Q: What does r²SCAN give for InSb (space group F-43m) doped with 2.3×10²⁰ cm⁻³ C occupying 1.56% of the Sb sublattice (periodic array of neutral dopants, at the undoped r2SCAN+rVV10 lattice, no spin-orbit coupling) (remark: the same calculation in HSE06 missed its lab check)?
A: The theoretical band gap change of the undoped host at the same hole concentration in a jellium background is 0.002 eV, the optical gap widening in a charged cell of the undoped host with as many holes and a uniform negative background is 0.259 eV, the hole optical effective mass (undoped host, same hole concentration, jellium background) is 0.365 m0 and the unscreened plasma energy of the pristine host with as many holes and a uniform compensating background charge is 0.922 eV.

Q: What does DD-RSH-CAM give for an Ir atom occupying an Y lattice site (IrY) in trigonal yttrium oxyfluoride?
A: The spectral width of the emission at room temperature (e⁻ capture, initial q = 0) is 0.79 eV.

Q: What does r2SCAN ΔSCF on r2SCAN+rVV10 geometries give for a C atom (in a molecule with no bond to the surface; bonded to 3 H and N; one of 10 alike) of intact adsorbed Ta(NMe2)5 on Si(100)-(2×1), with one H on each dimer atom (coverage 0.85 per nm²) (remark: not checked against measurements)?
A: The C 1s core-level shift vs. C bonded to 3 H and N in gas-phase Ta(NMe2)5 is -0.93 eV, the initial-state part of the C 1s shift (relative to C bonded to 3 H and N in gaseous Ta(NMe2)5) is 0.15 eV and the final-state (screening) part of the C 1s shift (relative to C bonded to 3 H and N in gaseous Ta(NMe2)5) is -1.08 eV.

Task: estimate the RPBE result for Re6 cluster on Ta(110) (unreacted with the surface) (remark: the same calculation in r2SCAN+rVV10 missed its lab check).
Answer: relative energy of the upright or heaped isomer with respect to the flat-lying isomer 1.63 eV